First-principles data

| Compound | Space group | Case | Method | Remark | Result | observed |
|---|---|---|---|---|---|---|
| ordered Cd0.75Hg0.25Te | Pm | under uniaxial strain of -1.5% in the [010] direction | HSE06@PBE | - | theoretical smallest direct gap 0.853 eV | Cd0.75Hg0.25Te (alloy, F-43m): optical gap 1.15 eV (film, electrodeposited as x = 0.72, annealed at 300 C with Hg loss, optical absorption) |
| Hf4PtS8TeSe | - | 2D slab, ε_biax = +0.75% in plane | PBE | - | ionization potential 5.18 eV | - |
| Na6CdBr8 | Fm-3m | at the lattice parameters of Na6CdCl8 | LDA | - | theoretical smallest direct gap 3.086 eV | - |
| murdochite-type Ni6MnO8 | Fm-3m | - | r²SCAN | not the ground state | magnetic moment 1.00 Bohr magnetons per atom | - |
| chromatite (calcium chromate(VI)) | - | -1.5% equibiaxial strain in (001) | PET-OMat-S (machine-learned potential) | - | strain-induced change in total energy 2.548 meV atom⁻¹; half-trace of the in-plane stress tensor (compression negative) -1.994 GPa | - |
| SrCd2Ge2 | I4/mmm | at the lattice parameters of SrZn2Ge2 | PBEsol | - | electronic density of states near the Fermi level (within about 0.2 eV) 0.320 states/eV per atom | - |
| ordered Hf0.375Ti0.625Si | Pmm2 | - | r²SCAN | - | electronic density of states near the Fermi level (within about 0.4 eV) 0.469 states/eV per atom | - |
| MgZn2In2O6 | R3m | +2.4% equibiaxial strain in (0001), other strain components zero | TPSS | doubtful | hole eff. mass (directional harmonic avg.) 1.421 mₑ | - |